{"compound": "lanthanum- and silicon-doped Pca2_1 ZrO₂ with the two dopants on 6.25% and 3.12% of the cation sites respectively and 1.56% of the O sites vacant for charge compensation", "system": "fully relaxed, one Zr₂₉La₂SiO₆₃ SQS, uniform switching through the tetragonal P4_2/nmc structure", "method": "r2SCAN+rVV10", "mean anion displacement relative to the cations [angstrom]": 0.440, "anion effective charge Z_eff averaged over its displacement [e]": -1.99}
{"compound": "yttrium- and titanium-doped Pca2_1 Hf₀.₅Zr₀.₅O₂ with the two dopants on 6.25% and 3.12% of the cation sites respectively and 1.56% of the O sites vacant for charge compensation", "system": "zero stress, single Zr₁₅Hf₁₄Y₂TiO₆₃ SQS cell, homogeneous polarization switching with polar and spacer layers interchanged", "method": "r2SCAN+rVV10", "mean anion displacement relative to the cations [angstrom]": 0.529, "anion effective charge Z_eff averaged over its displacement [e]": -1.96}
{"compound": "polar orthorhombic (Pca21) ZrO2 with Sr on 3.12% of the cation sites and compensating vacancies on 1.56% of the O sites", "system": "(111) film at +2% biaxial strain, one quasi-random Zr31SrO63 cell, uniform polarization reversal with oxygen crossing the cation planes, through Pbcm", "method": "r2SCAN+rVV10", "mean anion displacement relative to the cations [angstrom]": 0.755, "anion effective charge Z_eff averaged over its displacement [e]": -2.02}
{"compound": "w-AlN:La with La at 8.33% of cation sites", "system": "(0001) film, -2% biaxial strain, Al₄₄La₄N₄₈ SQS cell, homogeneous polarization switching via the h-BN-like structure", "method": "r2SCAN+rVV10", "mean anion displacement relative to the cations [angstrom]": 1.264, "anion effective charge Z_eff averaged over its displacement [e]": -2.92}
{"compound": "O-deficient orthorhombic Pca2_1 HfO₂ with uncompensated vacancies on 3.12% of the O sites", "system": "(111) film at -2% biaxial strain, Hf32O62 cell, uniform polarization reversal through the tetragonal structure", "method": "r2SCAN+rVV10", "mean anion displacement relative to the cations [angstrom]": 0.632, "anion effective charge Z_eff averaged over its displacement [e]": -1.95}
{"compound": "Mg-doped polar orthorhombic Hf₀.₅Zr₀.₅O₂ (Pca2₁) with Mg on 3.12% of cation sites and charge-compensating vacancies on 1.56% of O sites", "system": "(111) thin film, in-plane biaxial strain 0%, one Zr₁₆Hf₁₅MgO₆₃ quasirandom supercell, homogeneous ferroelectric switching along the Pbcm path in which O²⁻ penetrates the cation planes", "method": "r2SCAN+rVV10", "mean anion displacement relative to the cations [angstrom]": 0.703, "anion effective charge Z_eff averaged over its displacement [e]": -2.01}
{"compound": "polar orthorhombic (Pca21) HfO2 with Si on 6.25% of the cation sites", "system": "(111) film at +1% biaxial strain, one quasi-random Hf30Si2O64 cell, uniform polarization reversal through the tetragonal structure", "method": "r2SCAN+rVV10", "remark": "the tetragonal structure is distorted", "mean anion displacement relative to the cations [angstrom]": 0.390, "anion effective charge Z_eff averaged over its displacement [e]": -1.91}
{"compound": "polar orthorhombic (Pca21) Hf0.5Zr0.5O2 with Lu on 12.5% of the cation sites and Nb on 12.5% of the cation sites", "system": "stress-free, one quasi-random Hf12Zr12Lu4Nb4O64 cell, uniform polarization reversal with the polar and spacer layers swapping roles", "method": "r2SCAN+rVV10", "mean anion displacement relative to the cations [angstrom]": 0.574, "anion effective charge Z_eff averaged over its displacement [e]": -1.97}
{"compound": "wurtzite GaN with Zn on 16.7% of the cation sites and Ta on 8.33% of the cation sites", "system": "stress-free, one quasi-random Ga36Zn8Ta4N48 cell, uniform polarization reversal through the layered hexagonal structure", "method": "r2SCAN+rVV10", "mean anion displacement relative to the cations [angstrom]": 1.277, "anion effective charge Z_eff averaged over its displacement [e]": -2.99}
{"compound": "ZrO₂ in the polar orthorhombic Pca2_1 structure with Ge replacing 6.25% of the cations, the dopants filling adjacent (001) cation planes of the polar phase in turn", "system": "Zr₃₀Ge₂O₆₄ cell relaxed to zero stress, spatially uniform P reversal passing through the tetragonal configuration", "method": "r2SCAN+rVV10", "mean anion displacement relative to the cations [angstrom]": 0.454, "anion effective charge Z_eff averaged over its displacement [e]": -1.94}
{"compound": "Ce-alloyed polar Pca2₁ Hf₀.₅Zr₀.₅O₂ with Ce on 12.5% of cation sites", "system": "no applied stress, one quasirandom Hf₁₄Zr₁₄Ce₄O₆₄ supercell, single-domain homogeneous reversal, Pbcm-mediated, O crossing from one side of the cation planes to the other", "method": "r2SCAN+rVV10", "mean anion displacement relative to the cations [angstrom]": 0.746, "anion effective charge Z_eff averaged over its displacement [e]": -2.04}
{"compound": "ZrO₂:(Al,F) in the polar Pca2₁ phase, 6.25% cation-site Al and 3.12% anion-site F", "system": "zero stress, single Zr₃₀Al₂O₆₂F₂ SQS cell, homogeneous polarization switching with polar and spacer layers interchanged", "method": "r2SCAN+rVV10", "mean anion displacement relative to the cations [angstrom]": 0.477, "anion effective charge Z_eff averaged over its displacement [e]": -1.92}
{"compound": "Ce-alloyed polar Pca2₁ ZrO₂ with Ce on 9.38% of cation sites", "system": "zero stress, single Zr₂₉Ce₃O₆₄ SQS cell, homogeneous polarization switching with polar and spacer layers interchanged", "method": "r2SCAN+rVV10", "mean anion displacement relative to the cations [angstrom]": 0.540, "anion effective charge Z_eff averaged over its displacement [e]": -1.96}
{"compound": "polar orthorhombic (Pca21) ZrO2 with Ti on 6.25% of the cation sites", "system": "(001) film at +2% biaxial strain, one quasi-random Zr30Ti2O64 cell, uniform polarization reversal with the polar and spacer layers swapping roles", "method": "r2SCAN+rVV10", "mean anion displacement relative to the cations [angstrom]": 0.475, "anion effective charge Z_eff averaged over its displacement [e]": -1.88}
{"compound": "polar orthorhombic (Pca21) Hf0.5Zr0.5O2 with Ga on 6.25% of the cation sites and compensating vacancies on 1.56% of the O sites", "system": "(001) film at -3% biaxial strain, one quasi-random Hf15Zr15Ga2O63 cell, uniform polarization reversal with oxygen crossing the cation planes, through Pbcm", "method": "r2SCAN+rVV10", "mean anion displacement relative to the cations [angstrom]": 0.723, "anion effective charge Z_eff averaged over its displacement [e]": -1.94}
{"compound": "polar orthorhombic (Pca21) ZrO2 with La on 3.12% of the cation sites, Al on 3.12% of the cation sites and compensating vacancies on 1.56% of the O sites", "system": "stress-free, one quasi-random Zr30LaAlO63 cell, uniform polarization reversal with oxygen crossing the cation planes, through Pbcm", "method": "r2SCAN+rVV10", "mean anion displacement relative to the cations [angstrom]": 0.714, "anion effective charge Z_eff averaged over its displacement [e]": -2.00}
{"compound": "Ca-doped polar orthorhombic HfO₂ (Pca2₁) with Ca on 3.12% of cation sites and charge-compensating vacancies on 1.56% of O sites", "system": "(001) thin film, in-plane biaxial strain -3%, one Hf₃₁CaO₆₃ quasirandom supercell, homogeneous ferroelectric switching along the Pbcm path in which O²⁻ penetrates the cation planes", "method": "r2SCAN+rVV10", "mean anion displacement relative to the cations [angstrom]": 0.680, "anion effective charge Z_eff averaged over its displacement [e]": -1.94}
{"compound": "Ba-doped polar orthorhombic HfO₂ (Pca2₁) with Ba on 3.12% of cation sites and charge-compensating vacancies on 1.56% of O sites", "system": "(001)-oriented film at -1% epitaxial strain, biaxial, one Hf₃₁BaO₆₃ special quasirandom structure, uniform switching through the t-phase", "method": "r2SCAN+rVV10", "mean anion displacement relative to the cations [angstrom]": 0.535, "anion effective charge Z_eff averaged over its displacement [e]": -1.99}
{"compound": "polar orthorhombic (Pca21) Hf0.5Zr0.5O2 with Sc on 6.25% of the cation sites and compensating vacancies on 1.56% of the O sites", "system": "(111) film at 0% biaxial strain, one quasi-random Hf15Zr15Sc2O63 cell, uniform polarization reversal through the tetragonal structure", "method": "r2SCAN+rVV10", "mean anion displacement relative to the cations [angstrom]": 0.543, "anion effective charge Z_eff averaged over its displacement [e]": -1.96}
{"compound": "o-ZrO₂ (Pca2₁, polar)", "system": "(001) film, ε_biax = 0%, homogeneous ferroelectric switching, oxygen-crossing path, Pbcm intermediate structure", "method": "r2SCAN+rVV10", "mean anion displacement relative to the cations [angstrom]": 0.694, "anion effective charge Z_eff averaged over its displacement [e]": -2.02}
{"compound": "yttrium- and gadolinium-doped Pca2_1 HfO₂ with the two dopants on 3.12% and 3.12% of the cation sites respectively and 1.56% of the O sites vacant for charge compensation", "system": "zero stress, single Hf₃₀YGdO₆₃ SQS cell, homogeneous polarization switching with polar and spacer layers interchanged", "method": "r2SCAN+rVV10", "mean anion displacement relative to the cations [angstrom]": 0.535, "anion effective charge Z_eff averaged over its displacement [e]": -1.94}
{"compound": "polar orthorhombic (Pca21) Hf0.5Zr0.5O2 with Ce on 6.25% of the cation sites", "system": "(111) film at +3% biaxial strain, one quasi-random Hf15Zr15Ce2O64 cell, uniform polarization reversal with oxygen crossing the cation planes, through Pbcm", "method": "r2SCAN+rVV10", "mean anion displacement relative to the cations [angstrom]": 0.817, "anion effective charge Z_eff averaged over its displacement [e]": -2.05}
{"compound": "La/Ta co-substituted Pca2₁ HfO₂ (La on 6.25% of cation sites, Ta on 6.25% of cation sites)", "system": "fully relaxed, one Hf₂₈La₂Ta₂O₆₄ SQS, uniform switching through the tetragonal P4_2/nmc structure", "method": "r2SCAN+rVV10", "mean anion displacement relative to the cations [angstrom]": 0.563, "anion effective charge Z_eff averaged over its displacement [e]": -1.95}
{"compound": "Mg-doped polar orthorhombic HfO₂ (Pca2₁) with Mg on 3.12% of cation sites and charge-compensating vacancies on 1.56% of O sites", "system": "fully relaxed, one Hf₃₁MgO₆₃ SQS, uniform switching through the tetragonal P4_2/nmc structure", "method": "r2SCAN+rVV10", "mean anion displacement relative to the cations [angstrom]": 0.541, "anion effective charge Z_eff averaged over its displacement [e]": -1.94}